{"compound": "CrAg5", "space_group": "#65", "method": "r²SCAN", "remark": "doubtful: it includes the strain energy of another functional's geometry", "E_form [eV/atom]": 0.12}
{"compound": "C2H6Cl5SeTa", "space_group": "#36", "method": "r²SCANh", "theoretical bandgap [eV]": 3.25}
{"compound": "Co3Ni", "space_group": "#187", "system": "pressurized to 8 GPa", "method": "TPSS", "net magnetization [μB per atom]": 1.38}
{"compound": "CaSn2Cd3O6", "space_group": "#99", "method": "MN15-L", "DOS within ~0.4 eV of E_F [states/eV per atom]": 0.118}